Simulation summary

Task: estimate the GGA-PBEsol result for BiRu$_{2}$Sb in Pmc2$_{1}$ (m/n superlattice, m = 1, n = 1).
Answer: ΔH$_{f}$ 0.14 eV/atom

Task: estimate the r2SCAN meta-GGA result for NiPt$_{2}$PdSi$_{2}$ in P3m1.
Answer: mean density of states in a window of roughly ±0.4 eV centred on E$_{F}$ 0.296 states/eV per atom

Task: estimate the PET-MAD-S 1.6 (machine-learned potential) result for LuSe in P6$_{3}$/mmc.
Answer: ΔH$_{f}$ -1.81 eV/atom

Q: What does r2SCAN meta-GGA give for InMg$_{2}$Rh$_{3}$ in P4/mmm?
A: The mean density of states in a window of roughly ±0.4 eV centred on E$_{F}$ is 0.441 states/eV per atom.

Task: estimate the r2SCAN+D3(BJ) result for HfTiS4 in P-6m2 (1 + 1 superlattice).
Answer: volumetric mass density 4.734 g/cc, mean NN distance 2.498 Å, lattice parameter a 3.431 Å, average nearest-neighbor distance around Ti (CN = 6) 2.468 Å and average nearest-neighbor distance around Hf (CN = 6) 2.528 Å

Task: estimate the r2SCAN meta-GGA result for NiMnPdCo in R$\bar{3}$m (m/n superlattice, m = 4, n = 4).
Answer: magnetization M 1.68 μB/atom

Task: estimate the PBEsol+D3 result for ordered K$_{0.5}$Rb$_{0.5}$CuC$_{2}$ in P4/mmm (m/n superlattice, m = 1, n = 1).
Answer: volume per atom 22.8 Å^3/atom

Task: estimate the WC result for ordered InSb$_{0.25}$As$_{0.5}$P$_{0.25}$ in Cm (m/n superlattice, m = 1, n = 1) (remark: doubtful: it includes the strain energy of another functional's geometry).
Answer: ΔH$_{f}$ -0.14 eV/atom

Q: What does PET-OMat-S (machine-learned potential) give for PtAgB in P$\bar{6}$m2 (m/n superlattice, m = 2, n = 2)?
A: The volume per atom is 13.6 Å^3/atom.

Task: estimate the GGA-PBEsol result for MnCrAsP in P2$_{1}$ (m/n superlattice, m = 2, n = 2).
Answer: mean density of states in a window of roughly ±0.4 eV centred on E$_{F}$ 0.773 states/eV per atom, DOS spin polarization near E$_{F}$ 10.88 % and highest spin magnetic moment among all atomic sites 1.879 μ_B

Q: What does OFR2 give for Sr$_{2}$Ag$_{2}$PBi in P3m1?
A: The reflectivity R(λ = 589 nm) is 49.31 %, the n at 589 nm is 4.949, the extinction coefficient k at 589 nm is 1.914, the n at 193 nm is 1.456 and the extinction coefficient k at 193 nm is 1.798.

Task: estimate the r2SCAN meta-GGA result for Ga$_{2}$Ir in C2/m.
Answer: average nearest-neighbor distance around Ga (CN = 5) 2.598 Å